Simulation summary

LiPrO2 (P21/c), Mg on Pr's site, in the growth that favours it most
functional: r²SCAN with HSE06 band edges
formation energy with Fermi level at valence band top (charge +1): 2.00 eV
formation energy with Fermi level at valence band top (charge 0): 2.49 eV
formation energy with Fermi level at valence band top (charge -1): 3.31 eV

yttrium ruthenate pyrochlore, (110) surface plane, terminated by a half layer of O, with a half layer of YRu, a half layer of O and YRuO3 beneath
functional: r2SCAN
tensile surface stress averaged over directions: 1.1 N/m

ordered W0.5Mo0.5 (Fd-3m), (100) surface plane, WMo-terminated, with WMo beneath
functional: r2SCAN
work function: 3.94 eV

Cu2GaAlSe4 (I-42m), substitutional fluorine impurity at the selenium site (FSe)
functional: r²SCAN with HSE06 band edges
zero phonon line (hole capture at charge 0): 0.84 eV
relaxation energy (hole capture at charge 0): 0.43 eV
mean phonon energy (hole capture at charge 0): 16 meV
lower bound on the Huang Rhys factor (hole capture at charge 0): 27.8
classical barrier to nonradiative capture (hole capture at charge 0): 0.10 eV
emission peak if radiative (hole capture at charge 0): 0.41 eV

La5Cu5O13 (P4/m), (100) surface plane, terminated by a half layer of La, with CuO beneath
functional: r2SCAN
tensile surface stress averaged over directions: 1.8 N/m

thortveitite-type In2Ge2O7 (C2/m), (110) surface, ending in 2 O over In, from the bulk band edges
functional: r2SCAN
electron affinity: 5.23 eV

TlAgO2 (R-3m), (10-11) surface plane, terminated by a half layer of Tl, with O beneath
functional: r2SCAN
work function: 4.98 eV

Cd5OS4 (I-4m2), hydrogen interstitial (H_i), growth conditions giving the lowest defect formation energy
functional: r²SCAN with HSE06 band edges
formation energy with Fermi level in mid gap: -0.46 eV